Q: What does r2SCAN with semicore states give for an O atom (bonded to 2 In and 1 Ga at 1.89 to 2.22 Å) in amorphous InGaZnO₄ with a low mass density of 5.24 g cm⁻³ (defect-free, quenched sample 1) (remark: such values missed their lab check; a learned potential made the glass)?
A: The C_Q(¹⁷O) is 5.33 MHz.